rhombohedral Al₃InN₃As (R3m), (0001) in-plane biaxial strain of +1.5%, no out-of-plane cell relaxation; GGA-PBEsol; near-Fermi-level density of states (DOS, window half-width ≈ 0.2 eV): 0.149 states/eV per atom; strain energy: 4.764 meV atom⁻¹; ⟨σ∥⟩ (tension positive): 3.419 GPa
tetragonal intermetallic Au₄Ag₂ZnCd (I4/mmm), uniaxially strained by +1% along [110]; r²SCAN (remark: without LO-TO splitting); highest phonon wavenumber at q = 0 (without LO–TO splitting): 157 1/cm